Calculated properties

gas-phase dissociation GeMe3(NSi2H6) → GeMe3 + NSi2H6 by CCSD(T)//ωB97X-D3(BJ) (remark: not checked against measurements) => dissociation energy at 0 K 4.32 eV
single sodium adatom on a bare GaN(10-10) surface by transition-state theory on HSE06//r2SCAN+rVV10 (remark: the same calculation in r2SCAN+rVV10 missed its lab check on barriers; the prefactor is assumed, and may be tenfold off; only a scale, as the barrier is under 3 kT) => single-path hopping rate in the most favorable direction at 400 °C 8.4e+11 s⁻¹
In-Ga-Zn oxide (amorphous, 10:1:1 metal atomic ratio), In atom (bonded to 6 O at 2.06 to 2.29 Å) (the lower in coupling of 2 such), non-defective cell, melt-quench realization 5 by r2SCAN (remark: such values missed their lab check, which had only other elements; a learned potential made the glass) => QCC C_Q for In-115 -194 MHz, ηQ 0.46
monoanion [WO2(C3H3O4)2(OH)]⁻ in water solution, distorted octahedral, singlet, ligand bound by 3 carboxyl O, protonated at carboxyl O ×2; ligand, in any protonation state: malonate by B3LYP-D4/C-PCM with no outer waters => highest normal-mode frequency (harmonic) 3669 cm^-1
Be/Sn co-substituted wurtzite AlN with cation-site fractions of 16.7% Be and 16.7% Sn, zero stress, single Al32Be8Sn8N48 SQS, lowest-energy unconstrained switching path found, 48 f.u. reversed by r2SCAN (remark: not checked against measurements) => polarization switching barrier 71.7 meV per formula unit
OH⁻-mediated Ge–Si bond scission in the SiGe model cluster GeH2(SiH3)-SiH3 in water, 2 additional explicit water molecules, 1 M etchant, direct pathway without adduct formation by ωB97M-V/SMD//B3LYP-D4 (remark: this method missed its lab check; ωB97M-V's barriers for Ge and SiGe are far above those from measured etch rates) => gas-phase electronic contribution to the activation free energy at 25 °C -15.1 kJ/mol, contribution of implicit solvation to the free energy of activation at 25 °C 87.2 kJ/mol, zero-point energy contribution to the Gibbs free energy of activation at 25 °C -8.7 kJ/mol, thermal contribution to the activation enthalpy (excluding zero-point energy) at 25 °C 3.3 kJ/mol, entropic barrier −TΔS‡ at 25 °C 37.4 kJ/mol
Ni(111) (clean surface), ordered monolayer of the phosphonic acid C11H25O4P (R-PO(OH)2 → RPO3H* + ½ H2, R = 11-hydroxyundecyl), 1-molecule cell, 3.21 molecules/nm² by optB88-vdW on rev-vdW-DF2 geometries (remark: this kind of calculation missed its lab check; such changes were mostly too negative; noisy by about 0.05 eV) => work function change upon coating -1.06 eV
amorphous In-Ga-O with In:Ga = 1:1, O atom (bonded to 3 In and 1 Ga at 2.07 to 2.19 Å), non-defective cell, melt-quench realization 8 by r2SCAN (remark: such values missed their lab check; a learned potential made the glass) => ¹⁷O quadrupole coupling C_Q (eQV_zz/h) 1.78 MHz, ηQ 0.76
vacant indium site near the boundary between the Al2O3 overlayer and arsenic-terminated In0.5Ga0.5As(001), distance 8.4 Å into In0.5Ga0.5As from interface 2, As-terminated (001) lower face of In0.5Ga0.5As meeting Al2O3, site coordinated by 4 As by HISS (remark: one site in one model; shallow levels aren't counted; the defect moves or rebonds away from this site) => charge state with minimum formation energy at the In0.5Ga0.5As VBM 3 e, thermodynamically stable charge state at EF = E_CBM in In0.5Ga0.5As -3 e
elemental rhodium (Rh) [Fm-3m], randomly distributed substitutional As on Rh sites, concentration of 2.9 per 100 host sites by PBEsol => shortest As–As distance 3.03 Å, shortest As–Rh distance 2.51 Å, shortest Rh–Rh distance 2.61 Å
zirconium (Zr) [P63/mmc], zinc hopping between interstitial positions by RPBE on r2SCAN geometries (remark: the same calculation in r2SCAN missed its lab check; a lower path may be missing) => height of the highest saddle point above the substitutional configuration of the diffusing atom 2.20 eV
SiH4 on Ni/Si-terminated NiSi(111) + 1.9 Me-amd/nm² precoverage, 1.54 nm² cell, Me-amd: N,N'-dimethylacetamidinate by optB88-vdW//rev-vdW-DF2 (remark: the same calculation in rev-vdW-DF2 missed its lab check on clean surfaces; an adsorbed state may be short-lived; the search may have missed a lower arrangement of the layer; the clean surface's cell may differ in width) => adsorption energy relative to that on the clean surface (positive = destabilized) -0.06 eV
bare hexagonal La2O3(0001), etch step *LaBr2 + HBr(g) → *LaBr2-Br + H (on 1 O), where Br is shared with La (HBr splitting its H-Br bond; once the site has reacted with 2 HBr), 1.20 nm² cell by rev-vdW-DF2//r2SCAN+rVV10 (remark: not checked against measurements; a barrierless path may exist; a lower path may exist; the saddle may be that of another motion) => intrinsic activation barrier (referenced to the adsorbed reactants) 0.03 eV, ΔETS vs. isolated reactants -0.30 eV, energy barrier for the reverse reaction 1.73 eV
monoclinic zirconium(IV) oxide [P21/c], C_O-Y_Zr, charge -1, on the O site with 4 Zr at 2.15 to 2.27 Å, atom: C with 1 O at 1.57 Å, 3 Zr at 2.09 to 2.32 Å and 1 Y at 2.44 Å, part of the defect by r2SCAN ΔSCF (remark: such values missed their lab check) => initial-state contribution to the C 1s core-level shift relative to interstitial C in charge state +4 -8.31 eV
a single Pt adatom at a B step (with a triangular microfacet) of Pd(111) by transition-state theory on r2SCAN+rVV10 with PBEsol's prefactor (remark: this method missed its lab check on barriers; the adatom is metastable, as it's lower once it enters or rearranges the surface; the slab's magnetism may be an artefact) => per-path rate constant for hopping along the foot of the step at 25 °C 17 s⁻¹, per-path rate constant for hopping along the foot of the step at 100 °C 2800 s⁻¹, per-path rate constant for hopping along the foot of the step at 250 °C 960000 s⁻¹, per-path rate constant for hopping along the foot of the step at 400 °C 2.4e+07 s⁻¹
rhenium (Re) [P63/mmc], beryllium diffusing by the vacancy mechanism, replacing rhenium, with a rhenium-site vacancy as its partner by RPBE on r2SCAN geometries (remark: not checked against measurements) => migration barrier in all three dimensions 1.43 eV, E_saddle,max (solute hops) − E_min (solute–vacancy pair) 1.14 eV, impurity–vacancy binding energy (positive if attractive) 0.13 eV
the transition state of the gas-phase ligand exchange GaH2F + SiH4 → GaH3 + SiH3F, singlet path by ωB97X-D3(BJ) => length of the forming Si–F bond 1.84 Å, Mayer bond order of the forming Si-F bond 0.58
loss of one H atom from adsorbed CH2CHCCH to the Si/Ti-terminated Ti5Si3(0001) surface, leaving CH2CHCC* and H* by r2SCAN+rVV10//rev-vdW-DF2 (remark: not checked against measurements; run without spin, with rev-vdW-DF2's change with spin added; the program warned about an electronic state) => ΔrE for separately adsorbed species -0.48 eV
interstitial H in a non-crystalline In-Ga-Zn mixed oxide (In:Ga:Zn = 3:1:2 by moles of metal), 168-atom model no. 3 by HSE06 (remark: a learned potential made the glass; the activation energy is too high, to judge by measurements; corrected for the glass's own relaxation) => long-range Em from the lowest-energy site in the +1 charge state 1.35 eV
sphalerite-type GaN with Sr and Ti occupying 16.7% and 16.7% of the cation sublattice, respectively, unstressed, disorder represented by a single Ga32Sr8Ti8N48 quasirandom cell by r2SCAN+rVV10 (remark: not checked against measurements) => a-axis lattice constant 4.671 Å
ferroelectric orthorhombic hafnium(IV) oxide, F_O-La_Hf, charge +1, spin 1/2, on the O site with 3 Hf at a mean 2.10 Å, about C1 symmetry, nucleus: La with 7 O at 2.29 to 2.97 Å and 1 F at 2.46 Å, part of the defect, 2.31 Å from the atom with the most spin by HSE06 (remark: a lower, rearranged state exists; the electron may be partly the host's own; the isotropic part lacks core polarization) => ¹³⁹La isotropic hyperfine coupling constant 112 MHz, lanthanum-139 axial hyperfine parameter b (with A∥ = a + 2b) 49.7 MHz
excess oxygen atom in a-Ta39Al14N47, in one cell, at the most stable site, with nearby atoms Al 1.74, Ta 2.12, Ta 2.16 Å away by r2SCAN (remark: a most stable site has a host atom moved to another place, and a lower one may have been missed; a learned potential made the glass) => Bader effective charge of O -1.44 e, approximate partial atomic volume of oxygen 7.6 Å^3, maximum atomic displacement in the host (occurring for N) 1.88 Å
an O vacancy with added N near the interface of amorphous HfO2 on amorphous InGaZn4O7, 1.8 Å into the amorphous InGaZn4O7 from interface 1 by TASK (remark: one site in one model; shallow levels aren't counted; the defect moves or rebonds away from this site; includes a wider rearrangement of the stack; a more oxidized form may be more stable) => equilibrium charge state for EF = E_VBM of a-InGaZn4O7 5 e
HfB2 [P6/mmm], dissolved Mg, rich limits set by the pure elements or spontaneous vacancies, ignoring other compounds by PBEsol on r2SCAN geometries (remark: the same calculation in r2SCAN missed its lab check; may not be converged with the cell's size; this route is in doubt) => equilibrium activation energy Q for diffusion via Hf vacancies in the Hf-rich limit, measured from its lowest-energy site 11.34 eV, equilibrium activation energy Q for diffusion via Hf vacancies in the B-rich limit, measured from its lowest-energy site 8.11 eV
In dangling bond (backed by two P and one O) with Si in place of the In near the interface of Al2O3 on In-terminated InP(001), d = 0.4 Å into InP, measured from interface 1 (Al2O3 on the upper, cation-terminated (001) face of InP) by r2SCAN (remark: one site in one model; the defect moves or rebonds away from this site; the same calculation in HSE06 missed its lab check) => E(+2/+1) − EV, with EV of InP 0.53 eV
surface obtained by adding 8.4 O atoms per nm² to the bare (100) face of TiN, recoil ejection of TiO from the surface, outward-normal kick to the whole TiO group incl. shared ligands, 1 Ti-N, 3 Ti-O and 1 O-Ti bonds to the surface, Ti 0.25 Å below the highest atom, 0.71 nm² cell, 0 K, one trajectory, 16.47 eV recoil by r2SCAN molecular dynamics => force on the TiO group directed back towards the surface at 79.26 fs 1.70 eV/Å, force on the TiO group directed back towards the surface at 100.94 fs 0.95 eV/Å, force on the TiO group directed back towards the surface at 126.43 fs 0.62 eV/Å
cleavage of the Si–O bond in Si(CH3)2(OH)-OSiH3, a molecular model of low-k organosilicate glass, by the H2PO4⁻ ion in water, 3 extra explicit H2O, [etchant] = 1 M, direct, adduct-free alternative to the lowest pathway found by PBE0-D3(BJ)/SMD//B3LYP-D4 (remark: this method missed its lab check) => ΔG‡(25 °C, largest rise from reactants or any earlier minimum) 97.3 kJ/mol
bare Cu(111), O atom (bonded to C and Ti; one of 2 alike) of intact adsorbed Ti(OMe)4, coverage 1.14 per nm² by r2SCAN ΔSCF on r2SCAN+rVV10 geometries (remark: not checked against measurements; the hole is probably overscreened in this small cell; a charge-transfer final state, so the main line may lie higher) => core-level O 1s binding-energy shift (relative to O bonded to C and Ti in gaseous Ti(OMe)4, after adding the adsorbate-free surface's work function) -0.35 eV, final-state (screening) part of the O 1s shift (relative to O bonded to C and Ti in gaseous Ti(OMe)4, after adding the adsorbate-free surface's work function) -1.85 eV
wolfram (W) [Im-3m], randomly distributed substitutional Mg on W sites, concentration of 6.0 per 100 host sites by PBEsol => density 18.6 g/cm³, volume change relative to the perfect crystal with the same number of lattice sites (uncertainty at least 0.5 percentage points) 0.2 %
OH-covered amorphous SiO2 (4.1 nm⁻²), etch step (*O)2Si(OH)2 + HF(g) + HF(g) → (*O)2SiF(OH) + HF(g) + H2O(g) (HF replacing OH, with a second HF as the proton's relay), initial Si site coordination: 4 O at 1.60/1.63/1.64/1.64 Å, A_cell = 1.45 nm² by transition-state theory on rev-vdW-DF2//r2SCAN+rVV10 (remark: r2SCAN+rVV10 missed its lab check on barriers; a higher saddle may lie on the way; one patch of a glass that a learned potential made; one site of one small amorphous model; the products lie above the transition state; the surface is metastable, as it has a lower form) => log10 of the rate coefficient in s⁻¹ for crossing the activation barrier from the adsorbed state, 25 °C -0.5, log10 of the rate coefficient in s⁻¹ for crossing the activation barrier from the adsorbed state, 250 °C 4.8, log10 of the rate coefficient in s⁻¹ for crossing the activation barrier from the adsorbed state, 600 °C 7.6
zinc-blende carborundum, Al_Si-B_C, 3C polytype, charge -1, spin 1/2, about C3v symmetry, nucleus: C with 3 Si at 1.85 to 1.86 Å and 1 Al at 1.96 Å, 3.29 Å from the atom with the most spin, mean of 3 alike by PBEsol on HSE06 geometries => carbon-13 contact hyperfine coupling 8.91 MHz, b(¹³C) (where A∥ = a + 2b) 4.16 MHz, atomic spin population (Voronoi partitioning) 0.039 electrons
beryllium (Be) [P63/mmc], pure shear stress on the (10-10) plane in the [-12-10] direction by r2SCAN => normal strain εn across the shear plane at γ = 1.4% 0.0 %, normal strain εn across the shear plane at γ = 3.5% 0.2 %, normal strain εn across the shear plane at γ = 7% 0.7 %, normal strain εn across the shear plane at γ = 10.5% 1.6 %, normal strain εn across the shear plane at γ = 12.2% 2.1 %, normal strain εn across the shear plane at γ = 14% 2.6 %